Computed values

When monoclinic Ga2P2HCl (P2_1/m) is calculated with r²SCAN+rVV10, the crystal density is 3.29 g/cc, the ΔE vs. competing phases is 43 meV/atom and the E_coh is 3.39 eV per atom. When rhombohedral Ni3Ga2Si3 (R-3m) is calculated with DFT-r2SCAN, the crystal density is 6.37 g/cc, the ΔE vs. competing phases is 48 meV/atom, the E_coh is 4.56 eV per atom and the electronic density of states at the Fermi level N(E_F) is 0.18 per eV per atom. We ran r²SCAN+rVV10 on monoclinic Tl15Sr16AuBr32Cl16 (P2) and found that its crystal density is 4.89 g/cc, its ΔE vs. competing phases is 67 meV/atom and its E_coh is 3.66 eV per atom. We ran r²SCAN+rVV10 on 10H-SiC (P3m1) and found that its crystal density is 3.23 g/cc, its ΔE vs. competing phases is -321 meV/atom and its E_coh is 6.58 eV per atom. When SiC (moissanite (hexagonal), P63mc) is measured, the density is 3.2 g/cm³. When SiC (β (cubic), F-43m) is measured, the cohesive energy is 6.34 eV per atom. When tetragonal MgBe3Te4 (P-4m2) is calculated with r²SCAN+rVV10, the crystal density is 4.69 g/cc, the ΔE vs. competing phases is 44 meV/atom and the E_coh is 3.50 eV per atom. We ran r²SCAN+rVV10 on orthorhombic K2Zn3Te4 (Ibam) and found that its crystal density is 4.69 g/cc and its E_coh is 2.67 eV per atom. We ran DFT-r2SCAN on monoclinic Ag3V4O12 (C2/m) and found that its crystal density is 4.88 g/cc and its E_coh is 5.12 eV per atom. When monoclinic Mg2HfSn2Se8 (P2_1) is calculated with r²SCAN+rVV10, the crystal density is 5.45 g/cc, the ΔE vs. competing phases is 44 meV/atom and the E_coh is 3.96 eV per atom.